First-principles data

We ran r2SCAN+rVV10 on polar orthorhombic (Pca21) Hf0.5Zr0.5O2 with Ti on 12.5% of the cation sites (stress-free, one quasi-random Hf14Zr14Ti4O64 cell) and found that its average effective coordination number of Ti is 6.0, its mean bond length of titanium atoms is 2.012 Å, its average effective coordination number of Hf is 6.7, its mean bond length of hafnium atoms is 2.126 Å, its average effective coordination number of Zr is 6.7 and its mean bond length of zirconium atoms is 2.140 Å.
When a rutile TiO$_{2}$ supercell (12 formula units) containing 1 oxygen vacancy and 2 Y substituting for Ti (minimum-energy configuration among those examined, symmetry P1, at zero applied stress) is calculated with r2SCAN+rVV10 (remark: not checked against measurements; the rutile cell can't hold a distortion that may lower it), the effective CN of Ti atoms is 5.1, the Δr$_{max}$(Ti) from the ideal site is 0.43 Å and the Δr$_{max}$(O) from the ideal site is 0.36 Å.
When SrTiO$_{3}$ in the perovskite structure with 1 In and 1 F substituting for Ti and O, respectively, per 8 f.u. (minimum-energy configuration among those examined, symmetry P1, at zero applied stress) is calculated with r2SCAN+rVV10 (remark: not checked against measurements), the effective CN of Ti atoms is 5.7, the Δr$_{max}$(Ti) from the ideal site is 0.15 Å, the avg. bond distance for In is 2.090 Å, the length of the shortest bond to any indium atom is 2.066 Å, the effective CN of In atoms is 6 and the Δr$_{max}$(In) from the ideal site is 0.08 Å.
When orthorhombic antipolar HfO$_{2}$ (space group No. 61, Pbca) containing titanium on 6.25% of its cation sites (on a (111) polar-phase template at +2% epitaxial strain, in its own energetically favored orientation, one Hf$_{30}$Ti$_{2}$O$_{64}$ quasirandom configuration) is calculated with r2SCAN+rVV10, the average effective coordination number of Ti is 6.2, the mean bond length of titanium atoms is 2.050 Å, the average effective coordination number of Hf is 6.8, the mean bond length of hafnium atoms is 2.147 Å, the average effective coordination number of O is 3.4 and the mean bond length of oxygen atoms is 2.138 Å.
When a rutile TiO$_{2}$ supercell (12 formula units) containing 1 oxygen vacancy and 2 Gd substituting for Ti (minimum-energy configuration among those examined, symmetry P1, at zero applied stress) is calculated with r2SCAN+rVV10 (remark: not checked against measurements; the rutile cell is partly reconstructed; the rutile cell can't hold a distortion that may lower it), the effective CN of Ti atoms is 5.1, the Δr$_{max}$(Ti) from the ideal site is 0.42 Å and the Δr$_{max}$(O) from the ideal site is 0.47 Å.
When (B, H) co-doped rutile TiO$_{2}$ (1 Ti-site B and 1 interstitial H in 8 f.u.) (minimum-energy configuration among those examined, symmetry P1, at zero applied stress) is calculated with r2SCAN+rVV10 (remark: not checked against measurements), the effective CN of Ti atoms is 5.6, the Δr$_{max}$(Ti) from the ideal site is 0.17 Å, the Δr$_{max}$(O) from the ideal site is 0.29 Å, the avg. bond distance for H is 0.983 Å, the length of the shortest bond to any hydrogen atom is 0.983 Å and the effective CN of H atoms is 1.
We ran r2SCAN+rVV10 on perovskite SrTiO3 with 1 Nb for Ti and 1 N for O in 4 formula units (lowest arrangement found, stress-free, space group P4) (remark: not checked against measurements) and found that its effective CN of Ti atoms is 5.7, its Δr$_{max}$(Ti) from the ideal site is 0.15 Å, its avg. bond distance for Nb is 1.985 Å, its length of the shortest bond to any niobium atom is 1.845 Å, its effective CN of Nb atoms is 5.5 and its Δr$_{max}$(Nb) from the ideal site is 0.19 Å.
We ran r2SCAN+rVV10 on perovskite CaTiO$_{3}$:Sn (5 Sn_Ti per 8 f.u.) (SG P1, 1 SQS cell, unstressed) (remark: not checked against measurements) and found that its effective CN of Ti atoms is 5.7, its Δr$_{max}$(Ti) from the ideal site is 0.12 Å, its avg. bond distance for Sn is 2.052 Å, its length of the shortest bond to any tin atom is 2.033 Å, its effective CN of Sn atoms is 6 and its Δr$_{max}$(Sn) from the ideal site is 0.01 Å.
When perovskite SrTiO$_{3}$:Sc,Ta (1 Sc_Ti + 1 Ta_Ti per 4 f.u.) (minimum-energy configuration among those examined, symmetry P1, at zero applied stress) is calculated with r2SCAN+rVV10 (remark: not checked against measurements; its symmetry isn't settled), the effective CN of Ti atoms is 5.8, the Δr$_{max}$(Ti) from the ideal site is 0.09 Å, the avg. bond distance for Sc is 2.076 Å, the length of the shortest bond to any scandium atom is 2.070 Å, the effective CN of Sc atoms is 6 and the Δr$_{max}$(Sc) from the ideal site is 0.02 Å.
When CaTiO$_{3}$ perovskite ((001) film at +3% biaxial strain, space group Pmn21) is calculated with r2SCAN+rVV10 (remark: not checked against measurements), the effective CN of Ti atoms is 5.3, the Δr$_{max}$(Ti) from the ideal site is 0.18 Å and the Δr$_{max}$(O) from the ideal site is 0.45 Å.
When the tetragonal P42/nmc phase of Hf$_{0.5}$Zr$_{0.5}$O$_{2}$ with Gd (12.5% of cation sites) and Ti (6.25% of cation sites), charge-balanced by vacancies on 3.12% of the O sublattice (fully relaxed, single Hf$_{13}$Zr$_{13}$Gd$_{4}$Ti$_{2}$O$_{62}$ SQS) is calculated with r2SCAN+rVV10 (remark: the tetragonal cell is distorted, and is tetragonal only on average), the average effective coordination number of Ti is 4.6, the mean bond length of titanium atoms is 1.909 Å, the average effective coordination number of O is 3.3 and the mean bond length of oxygen atoms is 2.138 Å.
We ran r2SCAN+rVV10 on perovskite BaTiO$_{3}$:Zr (5 Zr_Ti per 8 f.u.) (one quasi-random cell, stress-free, space group Amm2) (remark: not checked against measurements; functionals give different space groups) and found that its effective CN of Ti atoms is 4.9, its Δr$_{max}$(Ti) from the ideal site is 0.20 Å, its avg. bond distance for Zr is 2.089 Å, its length of the shortest bond to any zirconium atom is 2.035 Å, its effective CN of Zr atoms is 5.9 and its Δr$_{max}$(Zr) from the ideal site is 0.05 Å.
We ran r2SCAN+rVV10 on anatase (TiO$_{2}$)_8 containing 4 substitutional Ce at Ti positions (SG P21, 1 SQS cell, unstressed) (remark: not checked against measurements; the anatase cell is probably only metastable; the anatase cell is partly reconstructed) and found that its effective CN of Ti atoms is 4.9, its Δr$_{max}$(Ti) from the ideal site is 0.73 Å and its Δr$_{max}$(O) from the ideal site is 0.79 Å.
When the tetragonal polymorph of Hf$_{0.5}$Zr$_{0.5}$O$_{2}$ (P42/nmc) with titanium replacing 6.25% of the host cations (on a (001) polar-phase template at -1% epitaxial strain, in its own energetically favored orientation, one Hf$_{15}$Zr$_{15}$Ti$_{2}$O$_{64}$ quasirandom configuration) is calculated with r2SCAN+rVV10, the average effective coordination number of Ti is 4.6, the mean bond length of titanium atoms is 1.907 Å, the average effective coordination number of Hf is 6.4, the mean bond length of hafnium atoms is 2.118 Å, the average effective coordination number of Zr is 6.7 and the mean bond length of zirconium atoms is 2.142 Å.
When a rutile TiO$_{2}$ supercell (16 formula units) containing 1 oxygen vacancy and 2 Al substituting for Ti (lowest arrangement found, (001) film at -1% biaxial strain, space group Fmm2) is calculated with r2SCAN+rVV10 (remark: not checked against measurements; the rutile cell can't hold a distortion that may lower it), the effective CN of Ti atoms is 5.6, the Δr$_{max}$(Ti) from the ideal site is 0.40 Å and the Δr$_{max}$(O) from the ideal site is 0.19 Å.
We ran r2SCAN+rVV10 on RP-structured Sr$_{3}$Ti$_{2}$O$_{7}$ ((001) film at +2% biaxial strain, space group Fmm2) (remark: not checked against measurements; functionals give different space groups) and found that its effective CN of Ti atoms is 5.8, its Δr$_{max}$(Ti) from the ideal site is 0.11 Å and its Δr$_{max}$(O) from the ideal site is 0.05 Å.
When antipolar orthorhombic (Pbca) HfO2 with Ti on 37.5% of the cation sites (stress-free, one quasi-random Hf20Ti12O64 cell) is calculated with r2SCAN+rVV10, the average effective coordination number of Ti is 6.5, the mean bond length of titanium atoms is 2.031 Å, the average effective coordination number of Hf is 6.8, the mean bond length of hafnium atoms is 2.119 Å, the average effective coordination number of O is 3.4 and the mean bond length of oxygen atoms is 2.079 Å.
We ran r2SCAN+rVV10 on anatase TiO$_{2}$:Sc,F (2 Sc replacing Ti, 2 F replacing O, 8-formula-unit cell) (lowest-energy configuration found, relaxed to zero stress, space group C2/m) (remark: not checked against measurements) and found that its effective CN of Ti atoms is 5.6, its Δr$_{max}$(Ti) from the ideal site is 0.30 Å, its Δr$_{max}$(O) from the ideal site is 0.19 Å and its Δr$_{max}$(F) from the ideal site is 0.13 Å.
When anatase (TiO$_{2}$)_8 containing 3 substitutional Ge at Ti positions (SG P2, 1 SQS cell, unstressed) is calculated with r2SCAN+rVV10 (remark: not checked against measurements), the effective CN of Ti atoms is 6, the Δr$_{max}$(Ti) from the ideal site is 0.04 Å and the Δr$_{max}$(O) from the ideal site is 0.09 Å.
When anatase (TiO$_{2}$)_8 containing 3 substitutional Ce at Ti positions (SG P1, 1 SQS cell, unstressed) is calculated with r2SCAN+rVV10 (remark: not checked against measurements; the anatase cell is probably only metastable; the anatase cell is partly reconstructed; functionals give different forms of the anatase cell; the relaxation didn't fully converge), the effective CN of Ti atoms is 4.9, the Δr$_{max}$(Ti) from the ideal site is 1.03 Å and the Δr$_{max}$(O) from the ideal site is 1.59 Å.
We ran r2SCAN+rVV10 on Ruddlesden-Popper Sr4Ti3O10 ((001) film at -0.5% biaxial strain, space group Cmce) (remark: not checked against measurements) and found that its effective CN of Ti atoms is 6, its Δr$_{max}$(Ti) from the ideal site is 0.05 Å and its Δr$_{max}$(O) from the ideal site is 0.13 Å.
When defective SrTiO$_{3}$ in the perovskite structure with 1 Sr vacancy and 1 Ti-site W per 4 f.u. (minimum-energy configuration among those examined, symmetry P1, at zero applied stress) is calculated with r2SCAN+rVV10 (remark: not checked against measurements), the effective CN of Ti atoms is 5.6, the Δr$_{max}$(Ti) from the ideal site is 0.20 Å, the avg. bond distance for W is 1.908 Å, the length of the shortest bond to any tungsten atom is 1.841 Å, the effective CN of W atoms is 5.9 and the Δr$_{max}$(W) from the ideal site is 0.07 Å.
When RP-structured Ba$_{2}$TiO$_{4}$ ((001) film at 0% biaxial strain, space group Fmm2) is calculated with r2SCAN+rVV10 (remark: not checked against measurements), the effective CN of Ti atoms is 5.8, the Δr$_{max}$(Ti) from the ideal site is 0.09 Å and the Δr$_{max}$(O) from the ideal site is 0.08 Å.
When HfO$_{2}$ (Pbcn, SG 60) with titanium at 12.5% of cation sites (fully relaxed, single Hf$_{28}$Ti$_{4}$O$_{64}$ SQS) is calculated with r2SCAN+rVV10, the average effective coordination number of Ti is 5.6, the mean bond length of titanium atoms is 1.967 Å, the average effective coordination number of Hf is 5.8, the mean bond length of hafnium atoms is 2.077 Å, the average effective coordination number of O is 2.9 and the mean bond length of oxygen atoms is 2.060 Å.
We ran r2SCAN+rVV10 on perovskite CaTiO$_{3}$:Zr (5 Zr_Ti per 8 f.u.) (SG P1, 1 SQS cell, unstressed) (remark: not checked against measurements) and found that its effective CN of Ti atoms is 5.4, its Δr$_{max}$(Ti) from the ideal site is 0.15 Å, its avg. bond distance for Zr is 2.086 Å, its length of the shortest bond to any zirconium atom is 2.053 Å, its effective CN of Zr atoms is 6 and its Δr$_{max}$(Zr) from the ideal site is 0.02 Å.
We ran r2SCAN+rVV10 on a rutile TiO$_{2}$ supercell (8 formula units) containing 1 oxygen vacancy and 2 Al substituting for Ti (lowest-energy config. found, fully strained (101) epi film on SnO$_{2}$, SG P1) (remark: not checked against measurements) and found that its effective CN of Ti atoms is 4.9, its Δr$_{max}$(Ti) from the ideal site is 0.49 Å and its Δr$_{max}$(O) from the ideal site is 0.29 Å.
When SrTiO$_{3}$ perovskite ((001) film clamped to the lattice of BaSnO3, space group Ima2) is calculated with r2SCAN+rVV10 (remark: not checked against measurements), the effective CN of Ti atoms is 4.4, the Δr$_{max}$(Ti) from the ideal site is 0.30 Å and the Δr$_{max}$(O) from the ideal site is 0.24 Å.
When tetragonal (P42/nmc) ZrO2 with Ti on 6.25% of the cation sites (clamped to the polar phase's (111) plane at +1% biaxial strain, in its own lowest orientation, one quasi-random Zr30Ti2O64 cell) is calculated with r2SCAN+rVV10, the average effective coordination number of Ti is 4.7, the mean bond length of titanium atoms is 1.922 Å, the average effective coordination number of Zr is 6.4, the mean bond length of zirconium atoms is 2.140 Å, the average effective coordination number of O is 3.1 and the mean bond length of oxygen atoms is 2.123 Å.
We ran r2SCAN+rVV10 on perovskite-structured CaTiO$_{3}$ with 1 vacancy on the Ti sublattice and 2 on the O sublattice per 8 f.u. (minimum-energy configuration among those examined, symmetry P1, at zero applied stress) (remark: not checked against measurements) and found that its effective CN of Ti atoms is 5.5, its Δr$_{max}$(Ti) from the ideal site is 0.29 Å and its Δr$_{max}$(O) from the ideal site is 0.65 Å.
We ran r2SCAN+rVV10 on TiO$_{2}$:Zn,Ta (rutile, 1 Zn_Ti + 2 Ta_Ti in 8 f.u.) (minimum-energy arrangement among those tried, cell and ions relaxed to zero stress, Imm2) (remark: not checked against measurements) and found that its effective CN of Ti atoms is 5.9, its Δr$_{max}$(Ti) from the ideal site is 0.08 Å, its avg. bond distance for Zn is 2.074 Å, its length of the shortest bond to any zinc atom is 2.030 Å, its effective CN of Zn atoms is 6 and its Δr$_{max}$(Zn) from the ideal site is 0.01 Å.
We ran r2SCAN+rVV10 on anatase TiO2 with 2 Bi for Ti and 1 O vacancy in 12 formula units (lowest arrangement found, stress-free, space group P1) (remark: not checked against measurements; the anatase cell is partly reconstructed) and found that its effective CN of Ti atoms is 5.1, its Δr$_{max}$(Ti) from the ideal site is 0.88 Å and its Δr$_{max}$(O) from the ideal site is 1.09 Å.
When polar orthorhombic (Pca21) ZrO$_{2}$ with Ti on 18.8% of the cation sites (fully relaxed, single Zr$_{26}$Ti$_{6}$O$_{64}$ SQS) is calculated with r2SCAN+rVV10, the average effective coordination number of Ti is 5.5, the mean bond length of titanium atoms is 1.986 Å, the average effective coordination number of Zr is 6.6, the mean bond length of zirconium atoms is 2.134 Å, the average effective coordination number of O is 3.2 and the mean bond length of oxygen atoms is 2.100 Å.